Simulation summary

Task: estimate the LAK on r²SCAN geometries result for an O atom (bonded to 2 In and 2 Ga; to 3 In and 2 Ga without the defect; 3.24 Å from the defect) at an O vacancy holding two H (charge 0; as two H on metals; the missing O was bonded to 2 In and 2 Ga; nearest metals Ga at 2.0 Å, Ga at 2.0 Å, In at 2.6 Å, In at 2.6 Å and Ga at 3.5 Å) in amorphous ternary oxide containing indium and gallium in a mole ratio of 2 to 1 (remark: such values missed their lab check; a learned potential made the glass; the sign means little, as η is near 1).
Answer: C_Q(¹⁷O) 2.48 MHz

Q: What does HSE06 on r²SCAN geometries give for an O atom (bonded to 2 Ga and 2 Zn; 3.02 Å from the defect) at interstitial H (charge -1; as a hydroxyl; nearest metals Zn at 2.4 Å, Ga at 2.5 Å, In at 2.6 Å, Zn at 2.7 Å and Zn at 2.7 Å) in non-crystalline In–Ga–Zn oxide with [In]:[Ga]:[Zn] = 1:4:1 (remark: such values missed their lab check; a learned potential made the glass; it may ionize in a larger cell; metals trap two of the electrons, and in HSE06 such forms are almost never as stable as charge +1)?
A: The C_Q(¹⁷O) is 4.34 MHz.